Simulation summary

| crystal | symmetry | system | theory | remark | result |
|---|---|---|---|---|---|
| reaction N2H4* → 2 NH2* on Ir(111) precovered with 1.9 (MeCp) per nm² | - | slab cell with a surface area of 1.61 nm² | RPBE//rev-vdW-DF2 | the clean surface's cell may differ in width | energy of the transition state less that on the clean surface, both relative to the gas 0.71 eV |
| gaseous Mo(SiClF2)Cl3 | - | - | ωB97X-D3(BJ) | - | dipole moment 2.57 D |
| In-Ga-Zn oxide (amorphous, 3:1:1 metal atomic ratio) | - | O atom (bonded to 1 In, 1 Ga and 1 Zn; to 1 In, 1 Ga and 2 Zn without the defect; 3.98 Å from the defect) at interstitial H (charge -1; as a hydroxyl; nearest metals Zn at 2.3 Å, Zn at 2.4 Å, Ga at 2.5 Å, Ga at 2.6 Å and In at 2.6 Å) | DFT-r2SCAN | not checked against measurements; a learned potential made the glass; it may ionize in a larger cell; metals trap two of the electrons, and in HSE06 such forms are almost never as stable as charge +1; without the cell's charged background, about 0.2 eV higher per unit of positive charge; with the core hole its sign may differ | initial-state O 1s binding-energy shift (relative to its element's mean in the defect-free film) -0.28 eV; initial-state O 1s binding-energy shift (relative to the same atom without the defect) -0.78 eV |
| CuAl2 | I4/mcm | Fe on Cu's site | PBEsol + defect scattering theory | not checked against measurements; it's magnetic in only some functionals | residual resistivity in the dilute limit (averaged over directions) 7.61 μΩ cm per at.% |
| clean Ru(0001) | - | one impact of a neutral 5 eV O atom, impact along the surface normal, target point offset 0.1 Å from the highest Ru, initial lateral distances 0.10 Å to top Ru and 1.48 Å to subsurface Ru (2.0 Å deep), substrate temperature 0 K, at the time of maximum force on the incident particle | r²SCAN molecular dynamics | one trajectory, not a mean | force on the projectile 54.2 eV/Å; distance from the projectile to the nearest Ru atom 1.29 Å; depth of the projectile (below the host's highest atom, negative above it) -1.31 Å |
| SiO2 on Si0.5Ge0.5(001) strained to Si | - | Si atom (bonded to 1 N at 1.63 Å, 2 O at 1.65 to 1.67 Å and 1 Si at 2.29 Å; bonded to the added N; 0.2 Å into the Si0.5Ge0.5 from the interface) at an O vacancy with added N (charge -1; 0.1 Å into the Si0.5Ge0.5 from the interface) in a stack | PBEsol ΔSCF on HSE06 geometries | atoms' shifts narrowly missed their lab check; one small model of the interface; the alloy is an ordered stand-in; includes a wider rearrangement of the stack; atoms move off their sites; the frozen core made Si's shifts 12% too large in test molecules | core-level Si 2p binding-energy shift (relative to the same atom without the defect) -0.40 eV; initial-state part of the Si 2p shift (relative to the same atom without the defect) -0.73 eV; final-state (screening) part of the Si 2p shift (relative to the same atom without the defect) 0.33 eV |
| Cu₂O(100) slab with 5.6 bridge-bonded OH per nm² (native Cu oxide model) | - | reaction MoCl5 → MoCl4* + Cl*, 1.43 nm² supercell, gas pressure 10 Pa | transition-state theory on rev-vdW-DF2//r²SCAN+rVV10 | this method missed its lab check on sticking probabilities; a lower path may exist; a spin crossing wasn't calculated; an electron probably moves on adsorption; includes a rearrangement of the surface; the product can fall back, so it assumes a further step that takes 1 s; the product is barely a minimum; with estimated vibrations | log10 of the net rate per site in s⁻¹, ignoring competing reactions (150 °C) -4.9; log10 of the net rate per site in s⁻¹, ignoring competing reactions (250 °C) -4.0; log10 of the net rate per site in s⁻¹, ignoring competing reactions (350 °C) -3.4; log10 of the net rate per site in s⁻¹, ignoring competing reactions (450 °C) -4.1 |
| amorphous SiO2 | - | reaction Si-O + CH3OH → Si-OCH3 + H-O of one molecule with one Si-O bond, at one 1.62 Å bond picked for a low product, with the attacked Si bonded to 4 O, and the leaving O to 2 Si at an angle of 143° to the bond, before the molecule comes | r²SCAN+rVV10 | a learned potential made the glass | Bader charge of the attacked Si 3.26 e; Bader charge of the leaving O -1.62 e |
| In-Ga-Zn oxide (amorphous, 1:1:4 metal atomic ratio) | - | O atom (neighbours Zn at 1.90 Å (which has 4 O), Zn at 1.99 Å (4 O), In at 2.16 Å (6 O); 3.13 Å from the defect) at interstitial H (charge -1; as H on metal; nearest metals Zn at 1.7 Å, In at 1.9 Å, Zn at 2.5 Å, In at 2.9 Å and Zn at 3.2 Å) | r²SCAN ΔSCF | not checked against measurements; a learned potential made the glass; usually not the lowest form at this charge; without the cell's charged background, about 0.2 eV higher per unit of positive charge | core-level O 1s binding-energy shift (relative to its element's mean in the defect-free film) -0.99 eV |
| melt-quenched amorphous InGaZnO₄ (quench rate 270 K/ps) | - | O atom (bonded to 2 In and 1 Ga; to 2 In, 1 Ga and 1 Zn without the defect; 3.29 Å from the defect) at an O vacancy (charge 0; the missing O was bonded to 1 In, 1 Ga and 1 Zn; nearest metals Zn at 1.3 Å, Ga at 2.0 Å, In at 2.4 Å, Ga at 3.2 Å and Ga at 3.5 Å) | HSE06 on r²SCAN geometries | such values missed their lab check; a learned potential made the glass | quadrupole coupling C_Q of ¹⁷O -3.45 MHz |
| Mo atom dissolved interstitially in amorphous TaC | - | relaxed from the largest voids, site-averaged | PBEsol on r²SCAN geometries | not checked against measurements; a learned potential made the glass; the glass settled further at some sites | solution energy (against bulk Mo) -0.92 eV |
| gaseous SiH3(OCH2CF3) | - | name: (2,2,2-trifluoroethoxy)silane | B2GP-PLYP-D3(BJ)//ωB97X-D3(BJ) | not checked against measurements | vertical ionization energy 11.30 eV; adiabatic ionization energy (the cation is in loosely held pieces) 10.28 eV |
| amorphous In-Ga-O with In:Ga = 1:5 | - | Ga atom (neighbours O at 1.85, 1.88 and 1.90 Å; nearest metal Ga at 3.18 Å; 2.13 Å from the defect) with the most spin in its sphere at interstitial H (charge 0; as a hydroxyl; nearest metals Ga at 2.1 Å, Ga at 2.4 Å, In at 2.7 Å, Ga at 2.7 Å and Ga at 3.3 Å) | HSE06 on r²SCAN geometries | a learned potential made the glass; this form is never the stable one in HSE06 | net s spin on the atom (in its PAW sphere) 0.153 electrons; net p spin on the atom (in its PAW sphere) 0.122 electrons; net d spin on the atom (in its PAW sphere) 0.013 electrons |
| rearranged configuration of clean monoclinic HfO₂(001) after F-for-O substitution (8.5 O nm⁻², 2 F per O) | - | 1.05 nm² slab cell | r²SCAN+rVV10 | a rebuilt layer, which a real surface needn't reach; from a provisional projection | mean ICOHP of the intact back bonds to O before the modification (surface Hf bonded to 4 F of the added atoms) -4.25 eV; mean ICOHP of the intact back bonds to O after the modification (surface Hf bonded to 4 F of the added atoms) -4.19 eV |
| substitutional Si_Hf defect at the (010) 180° domain wall of Pca2_1 HfO₂ | - | with the tetragonal pattern kept and the polar layers in register, at -1% biaxial strain across the polar axis, charge 0, defect at (0, 0, 0) of the non-polar parent's cell, one defect per 53 Å² of wall | PBEsol on r²SCAN+rVV10 geometries | not checked against measurements; the wall slides freely from some places; the wall is held partway through a step, so it depends on the defects' spacing | binding energy to the wall (positive if they attract) 0.704 eV |
| a-InGaZnO (In:Ga:Zn = 4:1:1) with one O atom replaced by N | - | original O-site coordination: 1 Ga + 2 In at 1.82, 2.11 and 2.17 Å, respectively | HSE06 (relaxed in HSE06) | a learned potential made the glass; not checked against measurements, and a related check on crystals missed; the RPA puts such levels lower in energy; one site in one model | transition level below conduction band (+1/-1) 0.61 eV |
| gaseous GaF2I | - | name: difluoroiodogallium | ωB97X-D3(BJ) | - | Hirshfeld charge on the Ga atom 0.63 e; Hirshfeld charge on each F atom -0.29 e; Hirshfeld charge on the I atom -0.05 e |
| one Ta atom on defect-free freestanding single-layer 1H-MoSe₂ | - | at the lowest-energy site | r²SCAN+rVV10 | a lower state that displaces an atom of the sheet isn't counted | distance from the sheet's mid-plane 0.00 Å; Bader charge of Ta 1.44 e; Hirshfeld moment of Ta 0.14 μB; net spin moment 1 μB; shortest Ta-Se distance 2.50 Å; shortest Ta-Mo distance 2.55 Å |
| one adsorbed Ir atom on an Cu(110) substrate | - | - | transition-state theory on r²SCAN+rVV10 | this method missed its lab check on barriers; the adatom is metastable, as it's lower once it enters or rearranges the surface | rate per path of hopping in the second easiest direction (25 °C) 4.4e-29 s⁻¹; rate per path of hopping in the second easiest direction (100 °C) 7.4e-21 s⁻¹; rate per path of hopping in the second easiest direction (250 °C) 1.8e-11 s⁻¹; rate per path of hopping in the second easiest direction (400 °C) 2.8e-06 s⁻¹ |
| CH₃NH₂(a) → CH₃NH(a) + H(a) on the Mo(110) facet | - | - | optB88-vdW//rev-vdW-DF2 | the same calculation in rev-vdW-DF2 missed its lab check | activation barrier from the adsorbed reactant 0.80 eV; energy of the transition state relative to the gas-phase reactant -0.50 eV |
| isolated V⁰–Cu⁰ atom pair | - | lowest electronic state found, head-on collision, vs. center-of-mass energy | scalar-relativistic LDA | not checked against measurements | distance of closest approach (at 1000 eV) 0.517 Å; distance of closest approach (at 3000 eV) 0.3589 Å |
| gas-phase reaction SiMe3F → SiMe3 + F | - | - | ωB97M(2)//PBE0-D3(BJ) | - | bond dissociation enthalpy at 298 K 666.1 kJ/mol |
| SiH₂SiH₂ adsorbed on the Si-terminated C54 TiSi₂(111) surface | - | - | r²SCAN+rVV10//rev-vdW-DF2 | the same calculation in rev-vdW-DF2 missed its lab check | formation energy (against SiH4(g) and H2(g)) -0.49 eV |
| Rh adatom (single) on Rh(111), top layer Rh_3Pt in composition | - | - | DFT-PBEsol | the same calculation in r2SCAN+rVV10 missed its lab check on metal adatoms; functionals disagree on its spin; the added element's arrangement is assumed | adsorption energy from the free atom (negative if bound) -4.880 eV |
| wurtzite ZnO(0001) surface, pre-fluorinated with 5.6 bridging F per nm², onto which 1.8 HF per nm² have been adsorbed | - | 1.08 nm² slab cell | r²SCAN+rVV10 | a rebuilt layer, which a real surface needn't reach; the polar slab has an unscreened field | number of broken back bonds in the cell 6 |
| dissociation step *CH₂CN → *CH₂ + *CN on the (110) facet of CoAl terminated by both Al and Co | - | - | rev-vdW-DF2 | not checked against measurements | reaction energy (each species adsorbed separately) 0.05 eV |
| AlN(101̄0) with NH₂ and H coadsorbed one per site on all first-layer Al and N atoms respectively | - | band of the N-H stretch of hydrogen-bonded NH bonded to three Al (one mode per cell) at the reacting site after the step N-H* + HfCl4 → N-HfCl3* + HCl, 0.9 nm² per periodic cell | r²SCAN+rVV10 | noisy force constants; the product may have lower forms | Cartesian force constant between the bond's two atoms (along the bond) 32.9 eV/Å² |
| (2,4-dimethylpentadienyl)(ethylcyclopentadienyl)ruthenium adsorbed on Si(100)-(2×1), with one H on each dimer atom | - | not dissociated, surface concentration 0.85E14 cm-2 | r²SCAN+rVV10 | - | deformation energy of the surface 0.01 eV; deformation energy of the adsorbate 0.03 eV; interaction energy of the deformed adsorbate and surface -0.60 eV; nonlocal dispersion term of the adsorption energy -0.52 eV |
| polar orthorhombic (Pca21) HfO₂ with Yb on 6.25% of the cation sites and compensating vacancies on 1.56% of the O sites | - | stress-free cell, one SQS of composition Hf₃₀Yb₂O₆₃, uniform +P to -P reversal, polar ↔ spacer layers | HSE06 on r²SCAN+rVV10 geometries | another path to the same state is lower; 4f levels left out | computed band gap (at the transition state) 5.17 eV |
| amorphous Ga-Zn-O with Ga:Zn = 1:1 | - | O atom (bonded to 1 Ga and 3 Zn; 3.09 Å from the defect) at an O vacancy (charge 0; the missing O was bonded to 1 Ga and 3 Zn; nearest metals Zn at 1.5 Å, Ga at 1.7 Å, Zn at 1.8 Å, Zn at 2.5 Å and Ga at 3.3 Å) | HSE06 on r²SCAN geometries | such values missed their lab check; a learned potential made the glass | quadrupole coupling C_Q of ¹⁷O -2.53 MHz |
| atomic O adsorbed on GaAs(100)-(2×2), ending in As-S pairs | - | surface coverage 0.78 /nm² | rev-vdW-DF2//r²SCAN+rVV10 | not checked against measurements; a bond of the surface opens | adsorption energy (negative if bound) -5.14 eV; adsorption energy (against half a free O2 molecule) -2.06 eV |
| gas-phase dissociative ionization e⁻ + MoF5(NHtBu) → MoF5⁺ + NHtBu + 2 e⁻ | - | - | ωB97M-V//ωB97X-D3(BJ) | not checked against measurements | thermochemical threshold energy at 0 K 12.22 eV |